Simulation summary

With SG4, we obtain for rhombohedral Ga₄BAs₃Sb₂ (R3m) a formation energy of 0.05 eV/atom.
Calculations on rhombohedral NaRhTe₂ (R3̄m) with HISS yield a bulk modulus of 48 GPa.
With r2SCAN+rVV10, we obtain for As2S2Te (R3m) (remark: without LO-TO splitting) a highest zone-center phonon of 288 cm-1.
With N12, we obtain for cubic Tl₃OI (Pm3̄m) a volume of 29.7 Å³/atom.
Calculations on trigonal Cs₂CoS₂F (P3̄m1) (under uniaxial strain of +1.5% in the [0001] direction) with SOGGA11 yield a volume of 25.2 Å³/atom.
With DFT-PBEsol, we obtain for tetragonal MgBeGe₂P₄ (I4̄) ((001) in-plane biaxial strain of -3.6%) (remark: doubtful) a static dielectric constant of 12.7.
Calculations on tetragonal MgZn₂O₃ (I4̄m2) ((001) in-plane biaxial strain of -1%) with PBEsol on HSE06 bands with spin–orbit coupling yield an electron mobility at 300 K (mean over directions) of 240.5 cm²/(V s), an electron mobility at 300 K (in the strained plane, on average) of 239.9 cm²/(V s) and an electron mobility at 300 K (normal to the strained plane) of 241.7 cm²/(V s).
With hybrid DFT (HSE06), we obtain for Pd2Ni4ZnCd5 (I4/mmm) (at 3 GPa) a calculated band gap of 0.00 eV.
Calculations on BaSrTe2 (R3m) with DFT-PBEsol yield a volume of 39.0 Å³/atom.
Calculations on trigonal CdGeTeO₆ (P312) with BEEF-vdW yield an electron effective mass of 0.25 m_e.
With DFT-PBEsol, we obtain for tetragonal NaMgAs (P4/nmm) a formation energy of -0.62 eV/atom.
Calculations on hexagonal V₂CSb (P6₃/mmc) with DFT (r2SCAN) yield a volume of 13.5 Å³/atom.